We ran DFT-PBEsol on TaVN$_2$ in Imm2 (uniaxial strain ∥ [010]: -4.5%, transverse dimensions constant) (remark: doubtful) and found that its density of states within about 0.2 eV of the Fermi level is 0.133 states/eV per atom. We ran WC on Cd$_2$AsCl in R3m ((0001)-plane biaxial strain: +2.4%, cell clamped out of plane) (remark: without LO-TO splitting) and found that its highest zone-center phonon frequency is 208 cm-1.